Calculated properties

formula, system, theory, remark, ⁶⁷Zn quadrupole coupling C_Q (eQV_zz/h) [MHz], quadrupole asymmetry parameter η
amorphous InGaZnO4 of low density (5.24 g/cm³), "Zn atom (bonded to 4 O; 2.54 Å from the defect) at interstitial H (charge -1; as a hydroxyl; nearest metals Zn at 2.4 Å, Zn at 2.5 Å, Zn at 2.6 Å, In at 3.1 Å and Ga at 3.3 Å)", r2SCAN, "such values missed their lab check; a learned potential made the glass; metals trap two of the electrons, and in HSE06 such forms are almost never as stable as charge +1; includes a lasting rearrangement of the glass", 30.2, 0.71